Calculated properties

actinium copper silicide Ac2CuSi2 in #63 | r2SCAN meta-GGA | largest atomic moment 0.13 μB | magnetisation 0.07 T | size of the spin polarisation at Fermi level 36 %
thorium manganese germanide ThMn2Ge2 in #139, (001) facet | PET-MAD (on structures that it relaxed, not DFT) | barrier to splitting gaseous CH4 by a learned potential, which relaxed the structures 0.48 eV | barrier to splitting adsorbed CH4 by a learned potential, which relaxed the structures 0.96 eV
Ru2P in Pnma, (210) surface | PET-MAD (on structures that it relaxed, not DFT) | barrier to splitting gaseous CO by a learned potential, which relaxed the structures 0.69 eV | barrier to splitting adsorbed CO by a learned potential, which relaxed the structures 2.95 eV
SbOCl (antimonyl chloride) in #129 | HSE06 hybrid DFT | calculated least direct gap 3.66 eV
intermetallic Pt2CuGa in #123, (001) facet | r2SCAN meta-GGA | work function 4.43 eV
Tl2WO4 (thallium tungstate) in #164 | HSE06 hybrid DFT | calculated least direct gap 4.24 eV
EuLaAsSe in #123 | r2SCAN+rVV10 | energy of formation -2.08 eV per atom
thorium iridium germanide ThIr3Ge2 in #191 | r2SCAN+rVV10 | energy of formation -0.69 eV per atom
lanthanum rhodium germanide LaRhGe in #59 | r2SCAN+rVV10 | volume 21.7 Å³ per atom
Gd2CH2 in #164 | r2SCAN meta-GGA | energy of formation -0.57 eV per atom
platinum with successive overlayers of Co3, Rh1 and Ag1 (strain −2%) | DFT (PBEsol) | strain energy of magnet and cap 2.13 J/m²
CsSnCl3 (cesium tin trichloride) in #160 | r2SCAN+rVV10 | energy of formation -1.70 eV per atom